DFT results

crystal  space group  method  energy separation to the next valence band of the same spin [eV]
MgCo3O13P3  P-1, No. 2  r2SCAN+U  0.01